According to DFT (r2SCAN), ZnGeAs2 in R3m, No. 160 has a CIELAB lightness L* of 64, a colour parameter a* of 0.00, a CIE 1976 b* coordinate of -5 and a chroma C* of 5.
According to DFT (r2SCAN), SrAu4Sn6 in I-42m, No. 121 has a CIELAB lightness L* of 86, a colour parameter a* of 0.00, a CIE 1976 b* coordinate of 2 and a chroma C* of 2.
At the DFT (r2SCAN) level, ZrNi5Al2 in I4/mmm, No. 139 shows a CIELAB lightness L* of 82, a colour parameter a* of -2, a CIE 1976 b* coordinate of 4 and a chroma C* of 5.
According to r2SCAN+rVV10, La5GeTe4 in I4/m has a CIELAB lightness L* of 58, a colour parameter a* of 1, a CIE 1976 b* coordinate of 0.00 and a chroma C* of 1.
At the DFT (r2SCAN) level, Sr2PdIn3 in P63/mmc shows a CIELAB lightness L* of 78, a colour parameter a* of 0.00, a CIE 1976 b* coordinate of -2 and a chroma C* of 2.
According to DFT (r2SCAN), Au2InAl in R-3m has a CIELAB lightness L* of 92, a colour parameter a* of -1, a CIE 1976 b* coordinate of 3 and a chroma C* of 3.
At the DFT (r2SCAN) level, PtAu2Zn2 in Cmmm, No. 65 shows a CIELAB lightness L* of 82, a colour parameter a* of 1, a CIE 1976 b* coordinate of 9 and a chroma C* of 9.
At the DFT (r2SCAN) level, Sr2Rh2As in C2/c shows a CIELAB lightness L* of 76, a colour parameter a* of 2, a CIE 1976 b* coordinate of 8 and a chroma C* of 8.